Calculated properties

Calculations on Bi2Si2O5 (C2) with r²SCAN+rVV10 yield a density of 5.73 g/cm3, a formation energy ΔE$_{cp}$ relative to the most competing phases of 186 meV per atom and an E$_{coh}$ per atom of 5.34 eV atom⁻¹.
Calculations on monoclinic La$_4$O$_4$Te$_3$I$_4$ (P2, monoclinic) with r²SCAN+rVV10 yield a density of 5.40 g/cm3, a formation energy ΔE$_{cp}$ relative to the most competing phases of 42 meV per atom and an E$_{coh}$ per atom of 5.22 eV atom⁻¹.
Calculations on triclinic TlLi$_2$BO$_3$ (P$\bar{1}$, triclinic) with r2SCAN yield a density of 4.82 g/cm3, a formation energy ΔE$_{cp}$ relative to the most competing phases of 26 meV per atom and an E$_{coh}$ per atom of 4.92 eV atom⁻¹.
With r²SCAN+D4, we obtain for tetragonal YOCl a density of 4.64 g/cm3 and a formation energy ΔE$_{cp}$ relative to the most competing phases of 5 meV per atom.
With r2SCAN, we obtain for chalcopyrite AlLiTe$_2$ a density of 3.98 g/cm3, a formation energy ΔE$_{cp}$ relative to the most competing phases of -57 meV per atom and an E$_{coh}$ per atom of 3.28 eV atom⁻¹.
Calculations on KClO4 (F-43m) with PBE yield a density of 2.04 g/cm3, a formation energy ΔE$_{cp}$ relative to the most competing phases of 71 meV per atom and an E$_{coh}$ per atom of 3.06 eV atom⁻¹. As measured, it has a density of 2.177 g/cm³ (cubic, 613 K, X-ray density, X-ray powder diffraction).
With r²SCAN+U, we obtain for orthorhombic PdMnF$_4$ (Pmn2$_1$, orthorhombic) a density of 4.84 g/cm3 and a formation energy ΔE$_{cp}$ relative to the most competing phases of 15 meV per atom.
With r2SCAN, we obtain for rhombohedral V$_2$Ba$_3$S$_8$ (R$\bar{3}$m, rhombohedral) a density of 3.74 g/cm3, a formation energy ΔE$_{cp}$ relative to the most competing phases of -19 meV per atom and an E$_{coh}$ per atom of 4.71 eV atom⁻¹.
With r²SCAN+rVV10, we obtain for tetragonal Be$_3$MgS$_4$ (I$\bar{4}$2m, tetragonal) a density of 2.30 g/cm3, a formation energy ΔE$_{cp}$ relative to the most competing phases of 75 meV per atom and an E$_{coh}$ per atom of 4.50 eV atom⁻¹.
With r2SCAN, we obtain for cubic ThPt$_3$Mn$_4$O$_{12}$ (Im$\bar{3}$, cubic) a density of 9.62 g/cm3, a formation energy ΔE$_{cp}$ relative to the most competing phases of 113 meV per atom, an E$_{coh}$ per atom of 5.32 eV atom⁻¹ and a N(E$_F$) of 0.32 per eV per atom.
With r2SCAN, we obtain for Mg2CoH5 (I4mm) (no spin) a density of 2.92 g/cm3 and an E$_{coh}$ per atom of 2.77 eV atom⁻¹. Experimentally, Mg2CoH5 (P4/nmm) has a density of 2.882 g/cm³.
Calculations on hexagonal Ni$_9$Fe$_3$Li$_2$BP$_6$ (P$\bar{6}$, hexagonal) with r2SCAN yield a density of 6.29 g/cm3, a formation energy ΔE$_{cp}$ relative to the most competing phases of 1 meV per atom, an E$_{coh}$ per atom of 4.63 eV atom⁻¹ and a N(E$_F$) of 0.38 per eV per atom.
Calculations on TlCu3S2 (C2/m) with r²SCAN+rVV10 yield a density of 7.25 g/cm3, a formation energy ΔE$_{cp}$ relative to the most competing phases of 8 meV per atom and an E$_{coh}$ per atom of 3.77 eV atom⁻¹.
Calculations on orthorhombic In$_2$RhCa (Cmcm, orthorhombic) with r2SCAN yield a density of 6.97 g/cm3, a formation energy ΔE$_{cp}$ relative to the most competing phases of -34 meV per atom and a N(E$_F$) of 0.44 per eV per atom.
With r2SCAN, we obtain for Ca5Si2N6 (C2/m) a density of 2.91 g/cm3, a formation energy ΔE$_{cp}$ relative to the most competing phases of 347 meV per atom and an E$_{coh}$ per atom of 4.73 eV atom⁻¹.
Calculations on cubic Mn$_3$LiC (Pm$\bar{3}$m, cubic) with r2SCAN yield a density of 4.69 g/cm3, an E$_{coh}$ per atom of 3.79 eV atom⁻¹ and a N(E$_F$) of 0.482 per eV per atom.